{"formula": "2H-MoTe2 (P63/mmc) with Re on 2% of the Mo sites (2.6×10²⁰ cm⁻³)", "case": "bulk layered crystal, periodic array of neutral dopants, at the undoped r2SCAN+rVV10 lattice, site symmetry mm2", "xc": "r2SCAN+rVV10", "remark": "not checked against measurements; another form is close in energy, and other methods may prefer it", "mean nearest-neighbor distance of Re [Å]": 2.695, "shortest nearest-neighbor distance of Re [Å]": 2.655, "longest nearest-neighbor distance of Re [Å]": 2.715, "displacement of Re from the lattice site [Å]": 0.19, "magnetic moment per dopant [μB]": 1, "mean nearest-neighbor distance of the replaced atom in the undoped host [Å]": 2.722}